Simulation summary

Formula  Case  Theory  Length of the new P-Sn bond in the product [Å]
Cl-covered Ge(001)-2×1  reaction PH3(g) + Cl* → PH2* + HCl(g) (exchange with a surface group; the two bonds swap partners) at a surface Sn atom next to Ge, 2.56 nm² cell  r2SCAN+rVV10  2.51